Relaxed structures from a DFT study of B on Si's site next to Cl on C's site in SiC (P63mc)

They can include metastable forms and reference structures, such as a clean host or a free molecule. Learned potentials proposed many of the starting structures, and made any amorphous part.

A periodic cell (BC199ClSi199, charge +2), relaxed in HSE06:
400
Lattice="15.3638 0 0 -7.6819 13.3055 0 0 0 20.1123" pbc="T T T"
Si 7.682 2.661 -0.002
Si 10.754 2.662 -0.001
Si 0 5.323 -0.002
Si 3.073 5.323 -0.001
Si 6.146 5.322 -0.001
Si 9.219 5.322 -0.002
Si 1.536 7.983 -0.001
Si 4.609 7.983 -0.001
Si 3.072 10.644 -0.002
C 3.072 0.003 1.88
C 6.147 0.001 1.882
C 9.216 0 1.886
C 12.289 0.001 1.885
C 15.36 0.002 1.88
C -1.538 2.663 1.885
C 1.533 2.664 1.882
C 4.611 2.662 1.884
C 7.681 2.661 1.887
C 10.753 2.662 1.886
C -3.074 5.324 1.886
C -0.002 5.324 1.886
C 3.072 5.323 1.886
C 6.146 5.322 1.886
C 9.218 5.323 1.887
C -4.609 7.982 1.882
C -1.538 7.983 1.883
C 1.535 7.984 1.887
C 4.609 7.983 1.886
C 7.682 7.981 1.884
C -3.073 10.644 1.881
C 0 10.646 1.883
C 3.071 10.645 1.886
C 6.142 10.646 1.882
C 9.216 10.644 1.881
Si -0.003 1.777 2.507
Si 3.072 1.782 2.497
Si 6.146 1.773 2.512
Si 9.218 1.774 2.512
Si 12.289 1.775 2.511
Si -1.538 4.437 2.511
Si 1.535 4.439 2.509
Si 4.609 4.437 2.51
Si 7.682 4.435 2.513
Si 10.754 4.436 2.512
Si -3.073 7.097 2.512
Si -0.001 7.097 2.512
Si 3.072 7.097 2.511
Si 6.144 7.096 2.51
Si 9.219 7.096 2.512
Si -4.61 9.754 2.497
Si -1.532 9.755 2.501
Si 1.535 9.758 2.512
Si 4.605 9.757 2.509
Si 7.674 9.755 2.497
Si -6.15 12.421 2.494
Si -3.07 12.421 2.497
Si -0.001 12.419 2.512
Si 3.071 12.419 2.511
Si 6.142 12.42 2.507
C -0.003 1.777 4.404
C 3.07 1.79 4.393
C 6.144 1.769 4.413
C 9.217 1.774 4.407
C 12.289 1.775 4.405
C -1.538 4.438 4.406
C 1.534 4.44 4.404
C 4.609 4.437 4.405
C 7.682 4.435 4.408
C 10.754 4.437 4.407
C -3.074 7.1 4.41
C -0.003 7.099 4.408
C 3.071 7.097 4.405
C 6.144 7.096 4.405
C 9.222 7.1 4.413
C -4.612 9.757 4.396
C -1.529 9.753 4.397
C 1.532 9.759 4.408
C 4.604 9.757 4.404
C 7.667 9.752 4.393
C -6.151 12.422 4.394
C -3.074 12.421 4.396
C -0.003 12.418 4.41
C 3.07 12.419 4.406
C 6.142 12.42 4.404
Si 3.07 0.024 4.966
Si 9.217 0.001 5.025
Si 12.285 0.003 5.022
Si 15.355 0.005 5.014
Si 1.53 2.671 5.016
Si 4.612 2.667 5.019
Si 7.683 2.66 5.026
Si 10.753 2.662 5.024
Si 13.822 2.665 5.022
Si -3.075 5.323 5.025
Si -0.003 5.326 5.023
Si 3.072 5.325 5.022
Si 6.145 5.322 5.022
Si 9.22 5.322 5.026
Si -4.604 7.984 5.031
Si -1.537 7.983 5.03
Si 1.535 7.984 5.025
Si 4.606 7.983 5.022
Si 7.678 7.978 5.019
Si -3.058 10.636 4.973
Si 0 10.646 5.03
Si 3.068 10.645 5.023
Si 6.134 10.645 5.016
Si 9.196 10.635 4.966
Si -1.535 13.301 5.031
C 3.066 0.024 6.884
C 12.286 0.002 6.912
C 15.358 0.004 6.915
C 1.533 2.669 6.909
C 4.606 2.662 6.912
C 7.68 2.657 6.917
C 10.752 2.663 6.913
C 13.824 2.665 6.912
C -3.074 5.327 6.914
C -0.003 5.329 6.913
C 3.072 5.324 6.912
C 6.144 5.323 6.912
C 9.221 5.326 6.917
C -4.598 7.998 6.938
C -1.54 7.995 6.923
C 1.537 7.983 6.913
C 4.607 7.983 6.912
C 7.68 7.986 6.912
C -3.069 10.643 6.882
C -0.011 10.642 6.923
C 3.066 10.644 6.913
C 6.137 10.644 6.909
C 9.194 10.639 6.884
C -1.543 13.289 6.938
C 1.531 13.304 6.914
Si -4.617 11.536 7.176
Si 1.518 0.906 7.521
Si 4.618 0.897 7.528
Si 7.681 0.883 7.547
Si 10.748 0.89 7.541
Si 13.813 0.895 7.539
Si 9.218 3.548 7.542
Si -0.009 3.559 7.536
Si 3.071 3.556 7.537
Si 6.149 3.551 7.537
Si 12.286 3.553 7.541
Si -1.539 6.215 7.542
Si 1.536 6.211 7.541
Si 4.608 6.21 7.54
Si 7.681 6.206 7.537
Si 10.758 6.212 7.547
Si 0.007 8.867 7.547
Si 3.071 8.87 7.541
Si 6.138 8.868 7.537
Si 9.214 8.858 7.528
Si 1.53 11.531 7.542
Si 4.596 11.534 7.536
Si 7.657 11.538 7.521
Si -3.058 8.89 7.58
Si -1.546 11.509 7.58
C 1.511 0.916 9.427
C 4.616 0.899 9.432
C 7.662 0.864 9.438
C 10.746 0.89 9.433
C 13.819 0.892 9.432
C 9.217 3.549 9.435
C -0.016 3.564 9.43
C 3.072 3.551 9.434
C 6.153 3.552 9.43
C 12.285 3.555 9.433
C -1.542 6.22 9.434
C 1.538 6.208 9.434
C 4.611 6.208 9.434
C 7.682 6.201 9.43
C 10.765 6.239 9.438
C 0.016 8.861 9.439
C 3.075 8.87 9.434
C 6.143 8.869 9.434
C 9.211 8.858 9.432
Cl -4.597 11.525 9.427
C 1.524 11.531 9.434
C 4.588 11.537 9.43
C 7.644 11.539 9.427
C -3.028 8.99 9.501
C -1.618 11.433 9.501
Si 12.277 0.006 10.058
Si 15.337 0.015 10.07
Si 1.514 2.715 10.061
Si 4.626 2.701 10.062
Si 7.681 2.652 10.059
Si 10.751 2.663 10.058
Si 13.816 2.67 10.058
Si -3.073 5.328 10.059
Si -0.004 5.337 10.059
Si 3.074 5.33 10.059
Si 6.145 5.323 10.058
Si 9.226 5.328 10.059
Si 7.656 7.949 10.062
Si -4.568 8.015 10.077
Si -1.514 7.983 10.069
Si 1.546 7.978 10.061
Si 4.603 7.979 10.059
Si 0.011 10.626 10.069
Si 3.058 10.641 10.059
Si 6.088 10.637 10.061
Si -1.543 13.254 10.077
Si 1.532 13.303 10.059
Si 3.06 0.332 10.169
B -2.667 10.41 10.23
Si 8.925 10.49 10.169
C -3.028 10.618 11.817
C 6.153 0 11.945
C 9.22 -0.001 11.942
C 12.289 0.001 11.941
C 15.359 0.003 11.942
C -1.538 2.662 11.941
C 1.537 2.664 11.943
C 4.612 2.663 11.943
C 7.683 2.659 11.941
C 10.755 2.661 11.942
C -3.071 5.321 11.942
C 0.002 5.321 11.943
C 3.076 5.321 11.943
C 6.148 5.321 11.941
C 9.221 5.323 11.941
C -4.605 7.977 11.945
C -1.522 7.973 11.95
C 1.543 7.98 11.945
C 4.612 7.981 11.943
C 7.682 7.98 11.943
C 0.016 10.638 11.95
C 3.076 10.643 11.943
C 6.144 10.643 11.943
C 3.074 0.004 11.956
C 9.215 10.641 11.956
Si -4.565 9.745 12.538
Si -3.04 12.387 12.538
Si -0.006 1.783 12.579
Si 3.077 1.806 12.605
Si 6.152 1.775 12.576
Si 9.221 1.773 12.574
Si 12.289 1.776 12.575
Si -1.535 4.436 12.575
Si 1.537 4.443 12.579
Si 4.613 4.442 12.579
Si 7.685 4.433 12.573
Si 10.757 4.434 12.574
Si -3.062 7.089 12.577
Si 0.01 7.09 12.581
Si 3.076 7.095 12.578
Si 6.142 7.09 12.579
Si 9.221 7.09 12.576
Si -1.511 9.743 12.575
Si 7.657 9.738 12.605
Si 1.547 9.752 12.581
Si 4.603 9.753 12.579
Si -6.164 12.429 12.581
Si 0.012 12.413 12.577
Si 3.072 12.417 12.575
Si 6.135 12.42 12.579
C -4.597 9.763 14.433
C -3.072 12.405 14.433
C 0.001 1.774 14.463
C 3.075 1.775 14.474
C 6.146 1.772 14.462
C 9.22 1.773 14.463
C 12.292 1.774 14.463
C -1.534 4.435 14.463
C 1.539 4.435 14.465
C 4.611 4.434 14.465
C 7.684 4.434 14.462
C 10.756 4.435 14.463
C -3.069 7.095 14.462
C 0.005 7.094 14.467
C 3.076 7.094 14.466
C 6.148 7.095 14.465
C 9.221 7.097 14.462
C -1.534 9.756 14.459
C 1.541 9.754 14.467
C 4.611 9.756 14.465
C 7.682 9.755 14.474
C -6.145 12.418 14.456
C 0.004 12.416 14.462
C 3.074 12.417 14.463
C 6.146 12.418 14.463
Si -0.002 0.002 15.088
Si 9.221 0 15.087
Si 12.289 0.001 15.088
Si -1.538 2.662 15.088
Si 1.534 2.664 15.093
Si 4.617 2.664 15.093
Si 7.685 2.66 15.086
Si 10.755 2.661 15.087
Si -3.071 5.32 15.087
Si 0.001 5.322 15.09
Si 3.075 5.322 15.09
Si 6.149 5.32 15.089
Si 9.221 5.32 15.086
Si -4.604 7.985 15.077
Si -1.532 7.98 15.086
Si 1.54 7.981 15.091
Si 4.61 7.981 15.09
Si 7.684 7.976 15.093
Si -6.136 10.642 15.079
Si -3.068 10.642 15.081
Si 0.005 10.643 15.086
Si 3.074 10.644 15.09
Si 6.142 10.645 15.093
Si -4.602 13.299 15.079
Si -1.535 13.301 15.077
C 0.002 -0.001 16.968
C 9.219 -0.001 16.97
C 12.292 0 16.97
C -1.536 2.661 16.97
C 1.537 2.661 16.972
C 4.611 2.661 16.972
C 7.683 2.661 16.969
C 10.755 2.661 16.97
C -3.072 5.322 16.97
C 0.001 5.321 16.972
C 3.074 5.322 16.972
C 6.147 5.322 16.971
C 9.219 5.322 16.969
C -4.607 7.986 16.962
C -1.534 7.983 16.969
C 1.539 7.982 16.973
C 4.611 7.983 16.972
C 7.683 7.982 16.972
C -6.141 10.643 16.961
C -3.071 10.644 16.963
C 0.001 10.643 16.969
C 3.074 10.644 16.972
C 6.146 10.644 16.972
C -4.606 13.303 16.961
C -1.538 13.303 16.962
Si 1.538 0.886 17.595
Si 4.611 0.886 17.596
Si 7.682 0.886 17.596
Si 10.755 0.887 17.6
Si 13.827 0.888 17.599
Si -0.001 3.549 17.601
Si 3.074 3.549 17.601
Si 6.148 3.548 17.601
Si 9.219 3.548 17.6
Si 12.291 3.548 17.6
Si -1.536 6.209 17.599
Si 1.537 6.209 17.602
Si 4.611 6.209 17.601
Si 7.683 6.207 17.601
Si 10.756 6.21 17.596
Si -3.071 8.869 17.595
Si 0.002 8.869 17.6
Si 3.074 8.87 17.602
Si 6.146 8.869 17.601
Si 9.221 8.869 17.596
Si -4.606 11.53 17.594
Si -1.535 11.53 17.595
Si 1.537 11.531 17.599
Si 4.609 11.532 17.601
Si 7.684 11.53 17.595
C 1.537 0.887 19.486
C 4.61 0.887 19.487
C 7.681 0.887 19.488
C 10.754 0.887 19.491
C 13.827 0.888 19.489
C -0.001 3.549 19.491
C 3.073 3.548 19.491
C 6.147 3.548 19.491
C 9.218 3.548 19.491
C 12.29 3.549 19.491
C -1.537 6.209 19.49
C 1.537 6.209 19.492
C 4.61 6.209 19.492
C 7.682 6.208 19.491
C 10.755 6.21 19.488
C -3.073 8.87 19.487
C 0 8.87 19.491
C 3.073 8.87 19.492
C 6.146 8.87 19.491
C 9.219 8.87 19.487
C -4.609 11.531 19.486
C -1.536 11.532 19.487
C 1.536 11.532 19.49
C 4.608 11.532 19.491
C 7.682 11.531 19.486
Si -0.001 0.001 20.104
Si 3.073 0.001 20.103
Si 6.147 0 20.106
Si 9.218 0 20.11
Si 12.29 0.001 20.11
Si -1.538 2.662 20.11
Si 1.535 2.662 20.106
Si 4.611 2.662 20.108
Si -3.073 5.323 20.11
Si -4.609 7.982 20.106
Si -1.536 7.982 20.108
Si 7.682 7.982 20.108
Si -6.146 10.644 20.103
Si -3.072 10.644 20.104
Si 0.001 10.645 20.108
Si 6.144 10.645 20.106

A periodic cell (BC199ClSi199, charge +1, net moment 1 μB), relaxed in HSE06:
400
Lattice="15.3638 0 0 -7.6819 13.3055 0 0 0 20.1123" pbc="T T T"
Si 9.218 0.001 -0.001
Si 12.291 0.001 -0.001
Si 10.755 2.661 -0.001
Si 0 5.322 -0.001
Si 3.073 5.322 -0.001
Si 1.537 7.984 -0.002
Si 4.609 7.984 -0.002
Si 3.073 10.646 -0.001
C -0.001 0.001 1.883
C 3.072 0.001 1.881
C 6.146 0.001 1.882
C 9.217 0 1.887
C 12.292 0 1.887
C -1.536 2.66 1.886
C 1.535 2.661 1.884
C 4.61 2.661 1.883
C 7.681 2.66 1.885
C 10.754 2.66 1.886
C -3.073 5.32 1.885
C 0 5.32 1.886
C 3.073 5.321 1.886
C 6.145 5.32 1.885
C 9.218 5.32 1.884
C -1.536 7.981 1.881
C 1.537 7.983 1.885
C 4.609 7.983 1.885
C 7.681 7.981 1.881
C 10.754 7.98 1.88
C -3.072 10.643 1.88
C 0.001 10.646 1.883
C 3.073 10.645 1.886
C 6.144 10.646 1.884
C 9.217 10.643 1.88
Si 0 1.774 2.513
Si 3.073 1.778 2.503
Si 6.145 1.774 2.512
Si 9.218 1.774 2.514
Si 12.291 1.774 2.514
Si -1.536 4.434 2.513
Si 1.536 4.434 2.514
Si 4.609 4.434 2.513
Si 7.681 4.433 2.512
Si 10.755 4.433 2.512
Si -3.072 7.093 2.508
Si 0.001 7.094 2.51
Si 3.073 7.095 2.511
Si 6.144 7.094 2.51
Si 9.217 7.093 2.507
Si -4.609 9.753 2.497
Si -1.532 9.754 2.501
Si 1.537 9.757 2.511
Si 4.607 9.757 2.511
Si 7.676 9.753 2.499
Si -6.149 12.419 2.5
Si -3.07 12.419 2.5
Si -0.001 12.42 2.514
Si 3.072 12.419 2.514
Si 6.146 12.42 2.514
C 0.002 1.772 4.41
C 3.072 1.781 4.398
C 6.143 1.774 4.408
C 9.217 1.773 4.407
C 12.292 1.773 4.407
C -1.535 4.433 4.406
C 1.537 4.432 4.408
C 4.608 4.432 4.408
C 7.68 4.433 4.405
C 10.755 4.433 4.406
C -3.072 7.093 4.403
C 0.002 7.092 4.403
C 3.073 7.094 4.403
C 6.142 7.092 4.403
C 9.216 7.093 4.402
C -1.527 9.749 4.395
C 7.671 9.749 4.394
C -4.61 9.752 4.394
C 1.537 9.757 4.404
C 4.607 9.757 4.405
C -6.148 12.417 4.397
C -3.072 12.417 4.397
C -0.005 12.42 4.412
C 3.072 12.419 4.409
C 6.15 12.42 4.413
Si 0.004 0.004 5.034
Si 3.073 0.015 4.983
Si 6.141 0.005 5.032
Si 9.217 0.001 5.03
Si 12.291 0.002 5.029
Si -1.537 2.66 5.028
Si 1.536 2.661 5.032
Si 4.609 2.66 5.031
Si 7.681 2.66 5.027
Si 10.754 2.659 5.027
Si 0.001 5.319 5.026
Si 3.073 5.321 5.026
Si 6.143 5.318 5.025
Si 9.217 5.317 5.024
Si 12.292 5.318 5.025
Si -1.532 7.974 5.02
Si 1.538 7.981 5.023
Si 4.607 7.981 5.024
Si 7.677 7.974 5.018
Si 10.753 7.974 5.015
Si -3.057 10.632 4.979
Si 0.004 10.644 5.023
Si 3.071 10.644 5.025
Si 6.139 10.644 5.021
Si 9.201 10.632 4.975
C 0.017 0.003 6.937
C 3.071 0.003 6.884
C 6.127 0.006 6.931
C 9.213 0 6.918
C 12.294 0.001 6.917
C -1.533 2.659 6.915
C 1.543 2.653 6.923
C 4.601 2.653 6.923
C 7.678 2.659 6.914
C 10.754 2.659 6.913
C -3.071 5.319 6.913
C 0.004 5.318 6.913
C 3.073 5.324 6.913
C 6.141 5.317 6.912
C 9.216 5.318 6.912
C -1.533 7.978 6.908
C 1.538 7.982 6.907
C 4.608 7.982 6.911
C 7.676 7.977 6.909
C 10.752 7.976 6.908
C -3.06 10.629 6.889
C -0.003 10.642 6.911
C 3.071 10.643 6.912
C 6.145 10.642 6.912
C 9.2 10.628 6.886
Si -4.612 11.522 7.228
Si 7.675 0.888 7.549
Si 10.753 0.887 7.544
Si 13.831 0.889 7.548
Si 0.003 3.545 7.544
Si 6.141 3.543 7.543
Si 9.216 3.542 7.542
Si 12.292 3.544 7.543
Si 3.072 3.556 7.549
Si -1.532 6.2 7.544
Si 1.537 6.209 7.542
Si 4.608 6.209 7.542
Si 7.678 6.198 7.538
Si 10.754 6.196 7.541
Si -3.071 8.847 7.529
Si 9.212 8.847 7.524
Si 0.006 8.865 7.539
Si 3.072 8.87 7.541
Si 6.14 8.866 7.539
Si -1.527 11.538 7.536
Si 1.537 11.531 7.545
Si 4.604 11.533 7.539
Si 7.669 11.534 7.532
Si 1.561 0.89 7.583
Si 4.584 0.889 7.582
C 7.651 0.885 9.438
C 10.753 0.886 9.435
C 13.855 0.883 9.438
C 0.006 3.539 9.435
C 6.139 3.539 9.435
C 9.215 3.541 9.434
C 12.292 3.541 9.434
C 3.073 3.567 9.44
C -1.525 6.189 9.435
C 1.538 6.21 9.435
C 4.61 6.212 9.435
C 7.676 6.19 9.431
C 10.752 6.199 9.433
C -3.073 8.808 9.413
C 9.204 8.836 9.426
C 0.014 8.862 9.425
C 3.075 8.872 9.434
C 6.143 8.869 9.434
Cl -4.612 11.544 9.432
C 1.545 11.531 9.435
C 4.602 11.536 9.431
C 7.662 11.534 9.432
C -1.507 11.557 9.418
C 1.656 0.871 9.5
C 4.481 0.868 9.501
Si 0.047 0.02 10.074
Si 6.094 0.015 10.072
Si 9.206 -0.001 10.058
Si 12.298 0.004 10.058
Si -1.532 2.66 10.059
Si 1.546 2.679 10.069
Si 4.597 2.676 10.069
Si 7.677 2.657 10.059
Si 10.754 2.658 10.057
Si -3.067 5.314 10.058
Si 0.009 5.314 10.059
Si 3.072 5.333 10.061
Si 6.136 5.313 10.059
Si 9.217 5.31 10.058
Si 7.651 7.944 10.061
Si -1.506 7.96 10.07
Si 1.543 7.981 10.057
Si 4.603 7.982 10.059
Si 10.757 7.959 10.064
Si 0.021 10.632 10.071
Si 3.071 10.646 10.058
Si 6.106 10.641 10.061
B 3.069 0.458 10.223
Si 8.961 10.486 10.153
Si -2.601 10.36 10.254
C 3.07 0.057 11.816
C -0.003 0.008 11.944
C 6.146 0.006 11.945
C 9.217 0.005 11.941
C 12.292 0.003 11.941
C -1.537 2.664 11.942
C 1.534 2.679 11.95
C 4.612 2.68 11.95
C 7.681 2.664 11.943
C 10.754 2.662 11.942
C 0.003 5.323 11.944
C 3.074 5.33 11.946
C 6.146 5.326 11.943
C 9.217 5.322 11.942
C 12.29 5.32 11.942
C -4.609 7.982 11.941
C 1.537 7.987 11.944
C 4.609 7.986 11.944
C 7.679 7.982 11.944
C 3.076 10.647 11.942
C 6.142 10.646 11.943
C -1.533 7.966 11.956
C 9.209 10.644 11.952
C -3.084 10.655 11.989
C 0.018 10.654 11.955
Si -6.13 12.459 12.533
Si -3.093 12.457 12.536
Si 0 1.787 12.574
Si 3.073 1.8 12.57
Si 6.145 1.783 12.574
Si 9.218 1.777 12.572
Si 12.291 1.777 12.572
Si -1.535 4.439 12.573
Si 1.537 4.447 12.579
Si 4.609 4.447 12.579
Si 7.681 4.436 12.574
Si 10.755 4.434 12.572
Si -3.067 7.088 12.578
Si 0.004 7.091 12.58
Si 3.072 7.101 12.576
Si 6.14 7.095 12.577
Si 9.217 7.091 12.575
Si -4.609 9.749 12.579
Si -1.512 9.748 12.576
Si 7.656 9.748 12.596
Si 1.544 9.761 12.58
Si 4.603 9.758 12.576
Si 0.004 12.423 12.576
Si 3.071 12.422 12.571
Si 6.143 12.424 12.573
C -6.134 12.426 14.432
C -3.083 12.43 14.437
C 0 1.779 14.461
C 3.073 1.777 14.458
C 6.145 1.779 14.462
C 9.218 1.776 14.462
C 12.291 1.776 14.462
C -1.535 4.438 14.463
C 1.538 4.441 14.467
C 4.609 4.441 14.467
C 7.681 4.438 14.463
C 10.755 4.437 14.463
C -3.073 7.098 14.466
C 0.004 7.097 14.469
C 3.074 7.1 14.466
C 6.146 7.099 14.465
C 9.218 7.098 14.463
C -4.611 9.757 14.459
C -1.529 9.756 14.469
C 1.54 9.759 14.468
C 4.61 9.76 14.465
C 7.68 9.76 14.47
C -0.002 12.422 14.465
C 3.073 12.421 14.462
C 6.147 12.421 14.461
Si 0.005 0.004 15.074
Si 3.075 0.006 15.079
Si 6.141 0.004 15.076
Si 9.217 0.003 15.085
Si 12.29 0.003 15.084
Si -1.537 2.664 15.085
Si 1.536 2.666 15.084
Si 4.61 2.666 15.083
Si 7.682 2.663 15.085
Si 10.754 2.662 15.085
Si -3.073 5.323 15.086
Si 0.001 5.325 15.089
Si 3.073 5.327 15.089
Si 6.146 5.324 15.088
Si 9.219 5.322 15.085
Si -4.609 7.983 15.086
Si -1.534 7.984 15.088
Si 1.538 7.986 15.09
Si 4.609 7.986 15.088
Si 7.682 7.982 15.089
Si 0.003 10.647 15.088
Si 3.073 10.648 15.087
Si 6.142 10.649 15.089
Si -6.142 10.653 15.076
Si -3.07 10.651 15.07
C 0.003 0.001 16.961
C 3.072 0.003 16.964
C 6.143 0.001 16.964
C 9.219 0.002 16.97
C 12.292 0.001 16.969
C -1.536 2.662 16.969
C 1.537 2.663 16.969
C 4.608 2.663 16.968
C 7.682 2.663 16.969
C 10.755 2.662 16.97
C -3.073 5.323 16.971
C 0 5.324 16.973
C 3.073 5.325 16.973
C 6.146 5.324 16.972
C 9.218 5.323 16.97
C -4.609 7.985 16.969
C -1.536 7.983 16.972
C 1.537 7.985 16.974
C 4.61 7.985 16.972
C 7.682 7.985 16.971
C -6.145 10.649 16.962
C -3.073 10.649 16.96
C 0.002 10.647 16.972
C 3.074 10.647 16.972
C 6.145 10.647 16.971
Si 1.537 0.889 17.594
Si 4.609 0.889 17.594
Si 7.681 0.888 17.595
Si 10.755 0.888 17.599
Si 13.829 0.888 17.594
Si 0 3.55 17.598
Si 6.146 3.549 17.598
Si 9.218 3.548 17.598
Si 12.291 3.549 17.599
Si 3.073 3.55 17.598
Si -1.536 6.21 17.6
Si 1.536 6.211 17.601
Si 4.609 6.211 17.601
Si 7.682 6.209 17.599
Si 10.755 6.21 17.598
Si -3.072 8.873 17.593
Si 0.001 8.872 17.599
Si 3.073 8.873 17.601
Si 6.145 8.872 17.599
Si 9.219 8.873 17.594
Si -4.608 11.534 17.592
Si -1.536 11.534 17.594
Si 1.537 11.534 17.6
Si 4.609 11.534 17.599
Si 7.683 11.534 17.594
C 1.536 0.888 19.487
C 4.609 0.888 19.487
C 7.682 0.887 19.488
C 10.755 0.887 19.491
C 13.828 0.887 19.487
C 0 3.548 19.49
C 3.073 3.549 19.49
C 6.146 3.548 19.489
C 9.218 3.548 19.49
C 12.291 3.548 19.491
C -1.536 6.208 19.491
C 1.536 6.21 19.492
C 4.609 6.21 19.492
C 7.682 6.209 19.49
C 10.755 6.209 19.489
C -3.073 8.871 19.486
C 0 8.871 19.491
C 3.073 8.872 19.492
C 6.145 8.872 19.49
C 9.218 8.872 19.486
C -4.609 11.532 19.485
C -1.537 11.533 19.487
C 1.537 11.533 19.491
C 4.609 11.533 19.49
C 7.682 11.533 19.487
Si -0.001 0.001 20.107
Si 3.073 0.001 20.104
Si 6.146 0.001 20.106
Si -1.536 2.661 20.11
Si 1.536 2.662 20.108
Si 4.609 2.662 20.108
Si 7.682 2.661 20.11
Si -3.073 5.321 20.11
Si 6.145 5.322 20.11
Si 9.218 5.321 20.109
Si -4.609 7.983 20.104
Si -1.536 7.983 20.107
Si 7.682 7.983 20.106
Si -6.146 10.645 20.103
Si -3.072 10.645 20.103
Si 0.001 10.646 20.108
Si 6.145 10.646 20.108
